Compound  System  Method  Remark  Quadrupole coupling constant C_Q of ⁹⁹Tc [MHz]
sapphire (aluminum oxide)  substitutional technetium on the aluminum site (TcAl), charge -1, spin 1/2, about C3 symmetry, nucleus: Tc with 6 O at 2.07 to 2.10 Å, part of the defect and with the most spin  DD-PBE0 on HSE06 geometries  not checked against measurements  -47.8
monoclinic gallia  Tc-for-Ga substitution, charge +1, spin 3/2, on the Ga site with 6 O at a mean 2.00 Å, about Cs symmetry, nucleus: Tc with 6 O at 1.97 to 2.05 Å, part of the defect and with the most spin  DD-PBE0 on HSE06 geometries  not checked against measurements  -13.2